First-principles data

## p(2×2)-reconstructed Si(100) slab (initially adsorbate-free, tilted dimers) with H added at a surface density of 1.7 nm⁻², recoil ejection of SiH from the surface, kick along the outward normal to the group SiH as a whole, which has 3 Si-Si bonds to the surface and whose Si lies 1.38 Å below the highest atom, 1.18 nm² cell at 0 K, one trajectory after a recoil of 9.505 eV
r2SCAN molecular dynamics results
outward normal displacement Δz of SiH at 74.69 fs: 3.50 Å
outward normal displacement Δz of SiH at 94.27 fs: 4.03 Å
outward normal displacement Δz of SiH at 114.07 fs: 4.55 Å
outward normal displacement Δz of SiH at 131.67 fs: 5.01 Å